PBEsol ΔSCF on r2SCAN+rVV10 geometries run on pristine Ru(0001), N atom (bonded to 2 C and Ta, and to Ru of the surface; one of 3 alike) of intact adsorbed Ta(NMe2)5, areal coverage of 0.99 per square nanometer (remark: not checked against measurements; at best metastable, as a reacted form is lower) finished: core-level N 1s binding-energy shift (relative to N bonded to 2 C and Ta in gaseous Ta(NMe2)5, 1.45, 1.45 and 2.04 Å from its heavy neighbours, after adding the adsorbate-free surface's work function) = 0.72 eV
harmonic transition-state theory on optB88-vdW//rev-vdW-DF2 run on reaction Al(CH3CH(CH2)CH3)(EtCp)* → Al(EtCp)* + CH3CH(CH2)CH3* on Al/Co-terminated CoAl(110) (remark: the same calculation in rev-vdW-DF2 missed its lab check on barriers; the program warned about an electronic state) finished: 200 °C forward rate constant, log10(k/s⁻¹) = 1.9, 300 °C forward rate constant, log10(k/s⁻¹) = 3.6, 400 °C forward rate constant, log10(k/s⁻¹) = 4.9
optB88-vdW//rev-vdW-DF2 run on the reaction IrCl(CO)3* + H* → Ir(CO)3* + HCl* on Si-terminated IrSi(011) (axes b < a < c) (remark: this method puts whole depositions too far uphill) finished: energy of reaction with all species adsorbed separately = 0.62 eV
ωB97M-V//ωB97X-D3(BJ) run on gaseous GaMe2(OSiMe3), name: dimethyl(trimethylsiloxo)gallium finished: change in cation energy upon geometry optimization from the neutral structure = -0.77 eV
r2SCAN+rVV10 run on t-phase HfO2 (P42/nmc) doped with 6.25% Ta (cation-site basis) and 3.12% N (anion-site basis), zero pressure, one Hf30Ta2O62N2 SQS (remark: not checked against measurements; the tetragonal cell is distorted, and is tetragonal only on average) finished: shortest axis of the pseudocubic unit cell = 5.048 Å, intermediate edge length of the pseudocubic cell = 5.069 Å, long-axis lattice parameter of the pseudocubic cell = 5.205 Å
rev-vdW-DF2 run on O substituting for one Ti atom 4.5 Å beneath the Si-terminated (021) surface of C49-TiSi2, axes a < c < b, O relaxes off the site (remark: this method missed its lab check on pure metals; the real surface would probably be partly covered by its own adatoms) finished: reaction energy for substituting O for Ti, consuming H2O(g) and releasing H2(g) and Ti(s) = 3.30 eV
RPBE//rev-vdW-DF2 run on CH3CH(CH3)O ligand loss from Al(CH3CH(CH3)O)I* to give AlI* and CH3CH(CH3)O* on the Al-terminated γ-TiAl(110) surface finished: activation energy (E_a) relative to the adsorbed reactant state = 0.78 eV
HSE06//r2SCAN+rVV10 run on α-cristobalite SiO2(101) surface carrying 4.9 fluorine atoms per nm² that has then adsorbed 0.6 HF per nm², removal of one surface atom as SiF4(g), periodic surface cell, 1.63 nm² in area (remark: not checked against measurements; a rebuilt layer, which a real surface needn't reach; an upper bound) finished: removal energy at the easiest site found, with any ligands taken from the surface = 4.61 eV
LC-ωPBE-D3(BJ)/SMD//B3LYP-D4 with no outer waters and a literature proton hydration energy run on reaction [Sn(C2H3N3)(H2O)3]²⁺ ⇌ [Sn(C2H3N3)(OH)(H2O)2]⁺ + H⁺ in aqueous solution, ligand, in any protonation state: 1,2,4-triazole (remark: the same calculation in ωB97M-V/SMD missed its lab check; the method's mean absolute error on like measurements is 4.1 log units) finished: pKa (25 °C) = 1.8
r2SCAN on r2SCAN+rVV10 geometries run on sp²-hybridized amorphous BN, one He atom, most favorable site in one cell, center to nearest glass atom 3 Å before insertion, shortest contact after insertion 3.00 Å for He–B (remark: not checked against measurements; the glass is a bond-switching model) finished: incorporation energy relative to the isolated gas species (negative if bound) = -0.01 eV
RPBE//r2SCAN+rVV10 run on bare W(110) surface, inhibitor layer of trimethoxy(phenyl)silane (bound by SiPh(OMe)3 → SiC9H13O3* + ½ H2), 1.48 nm² of surface per supercell (remark: r2SCAN+rVV10 missed its lab check on layers' densities and losses) finished: ΔE_rxn per added molecule, 0 → 0.7 nm⁻² = -0.63 eV
DFT (PBEsol) run on single molybdenum adatom on Ta(110) whose surface layer is a quarter Zr (remark: not checked against measurements; the added element's arrangement is assumed) finished: lowest-barrier direction's hop activation energy = 1.384 eV
scalar-relativistic LDA run on an isolated pair of neutral Al and Ar atoms, lowest electronic state found, relative to the separate atoms (remark: not checked against measurements) finished: pair interaction energy at an interatomic distance of 2.6 Å = 0.054 eV, pair interaction energy at an interatomic distance of 2.8 Å = -0.045 eV, pair interaction energy at an interatomic distance of 3 Å = -0.083 eV, pair interaction energy at an interatomic distance of 3.25 Å = -0.089 eV
ωB97M-V//ωB97X-D3(BJ) run on gaseous Cu(C2Me2), name: (2-butyne)copper (remark: not checked against measurements) finished: adiabatic electron affinity for forming the anion as weakly bound fragments = 0.84 eV
r2SCAN on r2SCAN+rVV10 geometries run on a free-standing (10-10) film of 6 cation layers cut from wurtzite (P63mc) AlN, 2×1 cell, with 2 HF taken up on each face per 31 Å² cell (remark: not checked against measurements; sensitive to the arrangement of H) finished: size of the vacuum-level shift from one face to the other = 0.01 eV
r2SCAN+rVV10//rev-vdW-DF2 run on the reaction SiH3CH3* → SiH2CH3* + H* on Si-terminated NbSi2(10-12) (remark: not checked against measurements) finished: energy of reaction with all species adsorbed separately = -0.78 eV